Calculated properties

Crystal	Case	Method	Remark	Result
the reaction SiOH* → OH* + Si* on Ru(0001)	-	RPBE//rev-vdW-DF2	-	activation barrier from the adsorbed reactant 1.65 eV
the reaction CH3N(CH)CH2CN(CH3)CH3* → CH3N(C)CH2CN(CH3)CH3* + H* on Ni(111)	-	r2SCAN+rVV10//rev-vdW-DF2	not checked against measurements	reaction energy (each species adsorbed separately) -0.40 eV
aqueous half-reaction [Ru(OH)(H2O)5]²⁺ + H⁺ + e⁻ ⇌ [Ru(H2O)6]²⁺	-	r2SCAN-D4/SMD//B3LYP-D4 with no outer waters	the same calculation in ωB97M-V/SMD missed its lab check; the method's mean absolute error on like measurements is 0.26 V	standard reduction potential vs SHE 0.07 V
a free-standing (101) film of 5 cation layers cut from tetragonal (P42/nmc) HfO2	indexed on a 3.6 × 3.6 × 5.2 Å cell, at +3% biaxial strain, bare, held to its symmetry	PBEsol on r2SCAN+rVV10 geometries	not checked against measurements; keeps its phase only while its symmetry is held	surface energy (mean of both faces, relative to the equally strained crystal) 1.46 J/m²; energy relative to the bulk monoclinic (P21/c) phase without strain 605.8 meV per cation; magnitude of the difference between its faces' vacuum levels 0.00 eV
a-Ga2O3	O atom (neighbours Ga at 1.83 Å (which has 5 O), Ga at 1.83 Å (5 O), Ga at 1.95 Å (5 O)), pristine, quenched model 1, 1 eV broadening, energies calibrated against the measured ZnO peak	r2SCAN with a full core hole	not checked against measurements; a learned potential made the glass	peak cross-section of the O K-edge absorption (1st of 4 peaks) 1.23 Mb; peak cross-section of the O K-edge absorption (2nd of 4 peaks) 0.75 Mb; peak cross-section of the O K-edge absorption (3rd of 4 peaks) 0.73 Mb; peak cross-section of the O K-edge absorption (4th of 4 peaks) 0.52 Mb
amorphous oxide with a metal composition of In:Ga:Zn = 2:1:2	O atom (bonded to 1 In and 2 Zn; 3.08 Å from the defect) at an O vacancy (charge 0; the missing O was bonded to 3 In; nearest metals In at 1.8 Å, In at 1.9 Å, In at 2.5 Å, In at 3.2 Å and Zn at 3.5 Å)	r²SCAN	such values missed their lab check; a learned potential made the glass	quadrupole coupling C_Q of ¹⁷O 4.78 MHz; field-gradient asymmetry η 0.28
gas-phase ion-pair formation e⁻ + Ru(C6H6)(cod) → Ru(C6H6)⁻ + cod⁺ + e⁻	cod: 1,5-cyclooctadiene	r2SCAN-D4//ωB97X-D3(BJ)	not checked against measurements	thermochemical threshold energy at 0 K 11.43 eV
gaseous ZnEtBr	name: bromo(ethyl)zinc	r2SCAN-D4//ωB97X-D3(BJ)	this method's mean absolute error is over its lab check's limit	vertical ionization energy 9.66 eV